Calculations on the (100) surface of β-Zr (Im-3m) with r2SCAN yield a surface energy per unit area of 1.50 J m-2. When Zr (α (hcp), P63/mmc) is measured, the mean surface energy is 1.9 J/m².
With r2SCAN, we obtain for tetragonal Ta4CoBe(110) (P4/mcc) (ISPIN = 1) a surface energy per unit area of 2.93 J m-2.
Calculations on dolomite-type MgSn(BO3)2 with r²SCAN+rVV10 yield a magnetic moment per atom of 0.00 μ_B/atom.
With HSEsol, we obtain for Mg16TiSn15As16P16 (C2) a formation energy from the elements of -0.38 eV/atom.
Calculations on trigonal La12Ag3MgGaGe3S28 (P3) (ISPIN = 1) with r²SCANh yield a formation energy from the elements of -1.88 eV/atom.
With r2SCAN, we obtain for orthorhombic La3GaO6 (Cmc21) a mass per unit volume of 6.12 g cm⁻³, a decomposition energy (negative if stable) of -6 meV per atom and a cohesive energy Ec of 6.51 eV/atom.
Calculations on SrCa(CO3)2 (P21/m) with G0W0 with spin-orbit coupling yield a calculated bandgap of 8.08 eV.
With the study of doping limits (r²SCAN, against HSE06's band edges), we obtain for orthorhombic Cu2ZnSiTe2S2 (Fmm2) a p-type Fermi level limit above Ev of -0.37 eV and an n-type dopability limit below the conduction-band minimum (CBM) of 0.84 eV.
With r²SCAN+rVV10, we obtain for tetragonal K2TeI2Cl4 (I4/m) a modulus of rigidity of 7 GPa and a Young's modulus of 17 GPa.
With r2SCAN, we obtain for monoclinic Tb2Pt9Ge3(20-1) (C2/c) a surface energy per unit area of 1.46 J m-2.
Calculations on rhombohedral ZnAlAsTe (R3m) with r²SCAN+rVV10 (remark: no self-trapped carrier was found) yield an EST(h⁺) of 0.00 eV.
With r2SCAN, we obtain for orthorhombic GdFe2GeC (Cmcm) a formation energy from the elements of -0.34 eV/atom.
With band alignment (HSE06, as a correction to r²SCAN+rVV10), we obtain for monoclinic Cu2Al2Te3S(110) (C2) (remark: from the mean of two faces 0.4 eV apart) a minimum band offset relative to CdTe (HSE06) of -0.14 eV, a HSE06 hole injection barrier from CdTe at the lowest-energy surface of -0.14 eV and a HSE06 conduction band offset relative to CdTe for the most stable surface of 0.62 eV.
With r2SCAN, we obtain for the (110) surface of ZrMoMn (Cmcm) an electron work function of 3.71 eV.
With r2SCAN, we obtain for the (111) surface of Lu2PdO4 (Cmce) a surface energy per unit area of 1.47 J m-2.
With r²SCAN, over all directions, we obtain for orthorhombic SrCaPb (Pnma) an electron effective mass m* of 0.26 m_e.